* tetragonal Ti5Pd3 (P4/mmm), neutral point defect Pd(Ti) (site 3 of 3), 32-atom cell: r2SCAN meta-GGA mean outward relaxation of the nearest neighbours around the defect 0.010 Å, maximum host-atom displacement 0.175 Å